{"compound": "C on O's site in a stack of amorphous Al2O3 between TiN(001) electrodes with 5.2 more O per nm²", "system": "8.7 Å from the electrode's outer plane at interface 1, in the amorphous Al2O3, at a site bonded to 3 Al, 8.6×10¹³ per cm²", "method": "r2SCAN meta-GGA", "remark": "one site in one model; includes another atom's leaving its site", "charge state of the defect when the electrode sets the Fermi level [e]": 2, "electrons donated by the defect to the electrode (Bader)": 0.72, "Bader charge of the C atom [e]": -0.29, "nearest-neighbour distance of the C atom (C–O) [Å]": 1.300}
{"compound": "interstitial O in a stack of monoclinic HfO2(010) between TiN(001) electrodes with 7.5 more O per nm²", "system": "8.1 Å from the electrode's outer plane at interface 1, in the monoclinic HfO2, 9.4×10¹³ per cm²", "method": "r2SCAN meta-GGA", "remark": "one site in one model", "charge state of the defect when the electrode sets the Fermi level [e]": -2, "electrons donated by the defect to the electrode (Bader)": -0.67, "Bader charge of the O atom [e]": -1.31, "nearest-neighbour distance of the O atom (O–Hf) [Å]": 2.050}
{"compound": "Cl on O's site in a stack of amorphous HfO2 between Ru(0001) electrodes", "system": "8.6 Å from the electrode's outer plane at interface 1, in the amorphous HfO2, at a site bonded to 3 Hf, 10.5×10¹³ per cm²", "method": "HSE06 hybrid DFT", "remark": "one site in one model; the charge is unsure; run without spin", "charge state of the defect when the electrode sets the Fermi level [e]": 1}